DFT results

| compound | space group | method | result |
|---|---|---|---|
| Ca2PdPt3Al4 | P-4m2 | r²SCAN | interband contribution to ε2 at 0.5 eV 112; interband contribution to ε2 at 0.75 eV 75; interband contribution to ε2 at 1 eV 38; interband contribution to ε2 at 1.25 eV 29; interband contribution to ε2 at 1.5 eV 21; interband contribution to ε2 at 2 eV 11 |
| Au2 Ga3 La2 | #12 | r²SCAN | interband contribution to ε2 at 3 eV 11; interband contribution to ε2 at 5 eV 7.5 |
| Ag6 Sn6 Y1 | #71 | r²SCAN | interband contribution to ε2 at 0.5 eV 111; interband contribution to ε2 at 0.75 eV 67; interband contribution to ε2 at 1 eV 47; interband contribution to ε2 at 1.25 eV 40; interband contribution to ε2 at 1.5 eV 35; interband contribution to ε2 at 2 eV 25 |
| Cu3Si (tricopper silicide) | #194 | r²SCAN | interband contribution to ε2 at 3 eV 21; interband contribution to ε2 at 5 eV 5.6 |
| N1 Si1 Zr3 | #63 | r²SCAN | interband contribution to ε2 at 3 eV 12; interband contribution to ε2 at 5 eV 7.7 |
| Ba2 In3 Pt2 | #12 | r²SCAN | interband contribution to ε2 at 3 eV 9.6; interband contribution to ε2 at 5 eV 4.7 |
| Sr3MgZn2 | P4/mmm | r²SCAN | interband contribution to ε2 at 3 eV 4.8; interband contribution to ε2 at 5 eV 3.3 |
| Ca5Pt4Ag | P4/mmm | r²SCAN | interband contribution to ε2 at 3 eV 4.4; interband contribution to ε2 at 5 eV 4.0 |
| Fe4 Ga1 Rh2 Si1 | #115 | r²SCAN | interband contribution to ε2 at 3 eV 19; interband contribution to ε2 at 5 eV 8.8 |
| YZr2Zn6 | P6/mmm | r²SCAN | interband contribution to ε2 at 3 eV 8.4; interband contribution to ε2 at 5 eV 10 |
| Hf6 Pt1 Zn5 | #71 | r²SCAN | interband contribution to ε2 at 3 eV 13; interband contribution to ε2 at 5 eV 9.0 |
| Ga1 Hf2 Zn2 | #65 | r²SCAN | interband contribution to ε2 at 3 eV 16; interband contribution to ε2 at 5 eV 11 |
| CaRhAu | Imma | r²SCAN | interband contribution to ε2 at 0.5 eV 67; interband contribution to ε2 at 0.75 eV 41; interband contribution to ε2 at 1 eV 39; interband contribution to ε2 at 1.25 eV 36; interband contribution to ε2 at 1.5 eV 26; interband contribution to ε2 at 2 eV 18 |
| Al3 Ir2 Y2 | #12 | r²SCAN | interband contribution to ε2 at 0.5 eV 40; interband contribution to ε2 at 0.75 eV 41; interband contribution to ε2 at 1 eV 32; interband contribution to ε2 at 1.25 eV 23; interband contribution to ε2 at 1.5 eV 19; interband contribution to ε2 at 2 eV 13 |
| Sr3Cu2Ga9 | Immm | r²SCAN | interband contribution to ε2 at 0.5 eV 55; interband contribution to ε2 at 0.75 eV 48; interband contribution to ε2 at 1 eV 48; interband contribution to ε2 at 1.25 eV 43; interband contribution to ε2 at 1.5 eV 34; interband contribution to ε2 at 2 eV 23 |
| Sn3 Zr5 | #193 | r²SCAN | interband contribution to ε2 at 3 eV 12; interband contribution to ε2 at 5 eV 11 |